Computed values

When the band of the O-H stretch of weakly hydrogen-bonded OH bonded to Si (the higher in wavenumber of 2 such; 2 modes per cell) at the reacting site before the step O-SiMe3* + MoO2Cl2 → O-MoO2Cl* + SiMe3Cl (earlier: SiMe3(NMe2) binds at O-H and loses NMe2 as HNMe2) on hydroxylated α-cristobalite SiO2(101) (single silanols, 4.9 OH/nm²) (slab model with a cell area of 1.6 nm²) is calculated with r2SCAN+rVV10 (remark: such values missed their lab check in r2SCAN+rVV10), the harmonic band position averaged over modes with intensities as weights is 3751 cm^-1 and the harmonic freq. (deuterated, H → D) is 2732 cm^-1.